[SevenNet-l3i5 (machine-learned potential)] Al₃Ta₂C₄ (P6₃/mmc): shear modulus (Hill average) = 63.69 GPa, Young's modulus (Hill average) = 173.2 GPa, elastic constant C11 = 327.5 GPa, elastic constant C12 = 238.9 GPa, elastic constant C13 = 123.6 GPa, elastic constant C33 = 273.1 GPa